Computed values

transition-state theory on rev-vdW-DF2//r²SCAN+rVV10 (no better than guessing on published processes) run on clean Cu(111) compared with amorphous Al2O3 with an OH density of 7.2 nm⁻², initial uptake of (cyclopentadienyl)trimethoxohafnium with no inhibitor, 10 Pa precursor partial pressure (remark: this method missed its lab check on sticking probabilities; first steps on ideal surfaces, not a film's selectivity; one patch of a glass that a learned potential made; the limits are for a further step that takes 1 s or no time; the slab has a lower form; this approach missed its lab check on selectivity) finished: minimum log10 ratio of the uptake rate on Cu(111) to that on Al2O3 at 350 °C = -8.4